Calculations on zircon-type O₄SiTh with r2SCAN yield a density of 6.65 g/cm^3, an E_compound − E_competing phases of -20 meV per atom and a cohesive energy per atom of 7.26 eV/atom. When it is measured, the density is 6.7 g/cm³ (tetragonal, 298 K).
Calculations on Br₂S₂V in #2 with r2SCAN+rVV10 yield a density of 3.92 g/cm^3, an E_compound − E_competing phases of 26 meV per atom and a cohesive energy per atom of 3.63 eV/atom.
Calculations on As₄Se₃ in #62 with r2SCAN yield a density of 4.08 g/cm^3, an E_compound − E_competing phases of 2 meV per atom and a cohesive energy per atom of 2.82 eV/atom.
Calculations on monoclinic Ga₂S₃ with r2SCAN yield a density of 3.56 g/cm^3, an E_compound − E_competing phases of -32 meV per atom and a cohesive energy per atom of 3.72 eV/atom. When it is measured, the density is 3.65 g/cm³ (298 K) and the cohesive energy is 3.92 eV per atom (heats of formation).
Calculations on Ba2V2Te2O11 in P21/m with r2SCAN+U yield a density of 4.83 g/cm^3 and an E_compound − E_competing phases of 3 meV per atom.
With r2SCAN, we obtain for Pb2MoO5 in C2/m a density of 7.01 g/cm^3, an E_compound − E_competing phases of -4 meV per atom and a cohesive energy per atom of 4.98 eV/atom. Experiment gives it a density of 7.1 g/cm³ (single crystal).
Calculations on Pd5InP in P4/mmm with r2SCAN yield a density of 10.37 g/cm^3, an E_compound − E_competing phases of -65 meV per atom, a cohesive energy per atom of 4.36 eV/atom and a D(EF) of 0.15 per eV per atom.
Calculations on Fe₃GaSi₂ in #191 with r2SCAN yield a density of 6.02 g/cm^3, an E_compound − E_competing phases of 13 meV per atom, a cohesive energy per atom of 4.57 eV/atom and a D(EF) of 0.26 per eV per atom.
Calculations on NSiY₃ in #127 with PBEsol yield a density of 5.11 g/cm^3, an E_compound − E_competing phases of 79 meV per atom and a D(EF) of 0.84 per eV per atom.
Calculations on ScMn2SiC in Cmcm with r2SCAN yield a density of 5.07 g/cm^3, an E_compound − E_competing phases of 28 meV per atom, a cohesive energy per atom of 5.00 eV/atom and a D(EF) of 0.41 per eV per atom.
Calculations on Ga₃La₂Pd₅ in #72 with r2SCAN yield a density of 8.73 g/cm^3, an E_compound − E_competing phases of 21 meV per atom, a cohesive energy per atom of 4.53 eV/atom and a D(EF) of 0.53 per eV per atom.
With r2SCAN+D4, we obtain for AlS in R3m a density of 2.24 g/cm^3 and an E_compound − E_competing phases of 40 meV per atom.
With r2SCAN+rVV10, we obtain for MnGa2 in P4/mmm a density of 6.68 g/cm^3, an E_compound − E_competing phases of 25 meV per atom, a cohesive energy per atom of 3.34 eV/atom and a D(EF) of 0.49 per eV per atom.
Calculations on Cl₄MnNa in #13 with r2SCAN+rVV10 yield a density of 2.65 g/cm^3, an E_compound − E_competing phases of 15 meV per atom and a cohesive energy per atom of 3.28 eV/atom.
With r2SCAN, we obtain for BiCa₂F in #14 a density of 4.86 g/cm^3, an E_compound − E_competing phases of 14 meV per atom and a cohesive energy per atom of 4.08 eV/atom.
Calculations on CaO₃Pb in #62 with r2SCAN yield a density of 7.17 g/cm^3, an E_compound − E_competing phases of 17 meV per atom and a cohesive energy per atom of 4.63 eV/atom.